Simulation summary

| Compound | Space group | Case | Method | Remark | Result |
|---|---|---|---|---|---|
| Sc5Sb4Te | I4/m | (001) surface, 5.8 Å film | HSE | - | density of states within about 0.2 eV of the Fermi level 0.324 states/eV per atom |
| Ge2Si3C5 | Imm2 | - | rVV10 | - | density of states within about 0.2 eV of the Fermi level 0.147 states/eV per atom |
| YSc4AlN6 | No. 6 | Pb_Sc (site 4 of 4), 1 out of 16 | HSE | doubtful: it includes the strain energy of another functional's geometry | substitution energy 7.75 eV |
| Si4CSnGe2 | Cm | - | GFN1-xTB (tight binding) | doubtful: it relaxed to a cell whose proportions differ from the given one's by over 8% | energy of mixing from Si4CGe3 and Si4CSn3 in the Cm structure 46.37 meV/atom |
| LaPd3Ge | No. 74 | - | GGA-PBEsol | - | density of states within about 0.4 eV of the Fermi level 0.515 states/eV per atom; shear modulus (Hill average) 29.12 GPa; Young's modulus (Hill average) 79.51 GPa; Poisson's ratio (Hill average) 0.365; longitudinal speed of sound in a polycrystal 3.888 km/s; transverse speed of sound in a polycrystal 1.792 km/s |
| CaZn2GaSi | No. 119 | (100) face, 8.0 Å thick layer | r²SCAN | - | mean distance to the nearest neighbour 2.655 Å; distance between the film's outermost nuclei 6.654 Å; shortest distance between two atoms 2.498 Å |
| 2H-niobium diselenide | No. 194 | Al_Nb, 1 out of 8 | optB88-vdW | doubtful: it includes the strain energy of another functional's geometry | substitution energy 1.99 eV |
| ordered In0.75Al0.25As0.5Sb0.5 | No. 25 | Ge_Sb (next to 4 In), 1 out of 8 | r²SCAN | - | lattice constant a 4.325 Å; lattice constant b 4.400 Å; lattice constant c 12.52 Å; mean distance from the doped site to its 4 nearest neighbours 2.612 Å; change in volume per atom -1.341 % |